tetragonal U2Ru2Sn (P4/mbm) was studied in r²SCAN, where its atomic volume equals 20 Å3/atom.
rhombohedral K3BSe3 (R3m) was studied in HSE, where its E_form equals -0.9 eV per atom.